Ni3B [I-4], (100) surface, 8.3 Å film by DFT-PBEsol -> theoretical band gap 0.00 eV; vs experiment: bulk Ni3B (Pnma): band gap 0 eV (a metal, no gap)